Crystal & Symmetry & System & Functional & Remark & Result \\
\hline
Er-Os compound Er$_{2}$Os & No. 62 & (010) surface plane & DFT-r2SCAN & - & E$_{vac}$ − E$_{F}$ 3.0 eV \\
Ti-Rh compound TiRh$_{5}$ & No. 123 & - & DFT-r2SCAN & - & volume 14 Å3/atom \\
Ir$_{7}$WN$_{16}$ (iridium tungsten nitride) & No. 1 & - & DFT-r2SCAN & the magnetic order is undecided & net magnetization 0.0 μB/atom \\
Zn3V2O8 & Cmce & - & DFT-r2SCAN & - & static dielectric constant for point-charge screening 13.2 \\
K2NiF4-type Ba$_{2}$SnO$_{4}$ & - & - & G0W0@r²SCAN & - & computed E$_{g}$,dir − E$_{g}$ (G0W0, no excitonic effects) 0.38 eV \\
BaPdTl3 & I4mm & - & DFT-r2SCAN & - & modulus of rigidity 12 GPa; tensile modulus 34 GPa \\
CrTiTe4 & C2/m & scheme: MBD-FI, parts: layers & HSE06+MBD-FI (on r²SCAN+rVV10's structures) & - & HSE06+MBD-FI exfoliation energy 19.73 meV/Å² \\
Zr3PdGa3 & Cmcm & - & DFT-r2SCAN & - & modulus of rigidity 60 GPa; tensile modulus 156 GPa \\